Calculated properties

Sr2ZrOsO6 (C2/m) by r²SCAN → volume magnetization μ0M 0.18 T, spin polarization P at the Fermi energy -100 %
La2ZnIn3 (Cm) by r²SCAN → volume magnetization μ0M 0.076 T, spin polarization P at the Fermi energy 22 %
Sc3Hf3FeAs2 (P-62m) by r²SCAN → volume magnetization μ0M 0.21 T, spin polarization P at the Fermi energy 18 %
Eu2(CN2)Cl2 (C2/m) by r²SCAN → volume magnetization μ0M 1.14 T